## atomic S adsorbed on Ru(0001), with a full layer of H in fcc hollows, coverage 0.99 per nm²
r2SCAN+rVV10 results
shortest adsorbate–surface S–Ru distance: 2.30 angstrom